Calculated properties

Crystal & Space group & Case & Functional & Result & experiment \\
\hline
Mg$_2$SrAs$_2$ & P-3m1, no. 164 & In$_\text{Mg}$ center, 8.33% In-doped, at a (0001) biaxial strain of -3% (ordered structure's axes) & GGA-PBE & lattice parameter a 4.311 Å; unit-cell parameter c 7.593 Å; mean distance between the dopant and its 4 nearest neighbours 2.734 Å; change in cell volume per atom 0.288 % & - \\
ReMo$_3$S$_5$Se$_3$ & Pm, no. 6 & - & rev-vdW-DF2 & lattice parameter a 5.561 Å; unit-cell edge length b 3.213 Å; unit-cell parameter c 12.60 Å; D$_{calc}$ 6.430 g/cm^3; average nearest-neighbour interatomic distance 2.434 Å; interaxial angle β in the conventional cell 90.13 ° & - \\
Na & R-3m, no. 166 & - & GGA-PBEsol & lattice parameter a 5.900 Å; unit-cell parameter c 3.608 Å; D$_{calc}$ 1.053 g/cm^3; average nearest-neighbour interatomic distance 3.608 Å; average nearest-neighbor distance around Na (CN = 8) 3.611 Å & Na (β, bcc, Im-3m): density 0.97 g/cm³ (293 K) \\
Al$_3$PAs$_2$ & P3m1, no. 156 & +1.2% biaxial strain in the (0001) plane ({111} of the parent cubic lattice) & GGA-PBEsol & lattice parameter a 4.015 Å; unit-cell parameter c 9.648 Å & - \\
SnGeSSe & Pmn2$_1$, no. 31 & - & rev-vdW-DF2 & lattice parameter a 3.946 Å; unit-cell edge length b 11.22 Å; unit-cell parameter c 4.347 Å & - \\
NiPtGe$_2$ & Pmn2$_1$, no. 31 & - & GGA-PBE & lattice parameter a 3.643 Å; unit-cell edge length b 5.583 Å; unit-cell parameter c 6.051 Å; D$_{calc}$ 10.77 g/cm^3; average nearest-neighbour interatomic distance 2.448 Å; shortest interatomic distance d$_{min}$ 2.436 Å & - \\
ordered Sn$_{0.25}$Ge$_{0.375}$Si$_{0.375}$ & P3m1, no. 156 & Al$_\text{Si}$ center (site 3 of 3), 8.33% Al doping & r²SCAN & lattice parameter a 4.100 Å; unit-cell parameter c 13.57 Å; mean distance between the dopant and its 4 nearest neighbours 2.544 Å; change in cell volume per atom 0.474 % & - \\
Sn & I41/amd & - & GGA-PBE & lattice parameter a 4.705 Å; unit-cell parameter c 6.650 Å; D$_{calc}$ 5.357 g/cm^3; average nearest-neighbour interatomic distance 2.880 Å; average nearest-neighbor distance around Sn (CN = 4) 2.880 Å & Sn (phase not stated): density 7.3 g/cm³ (293 K, higher of two allotrope values) \\